First-principles data

When Pb on Ta's site in Ta3N5 in Cmcm (on the 8f site with 6 N neighbours at a mean 2.09 Å) is calculated with DD-RSH-CAM, the dNN(Pb–N) at q = +3 is 2.11 Å, the Δr(Pb) from the lattice site, q = +3 is 1.77 Å, the dNN(Pb–N) at q = -1 is 2.07 Å, the Δr(Pb) from the lattice site, q = -1 is 0.13 Å, the dNN(Pb–N) at q = -3 is 2.18 Å and the Δr(Pb) from the lattice site, q = -3 is 0.26 Å.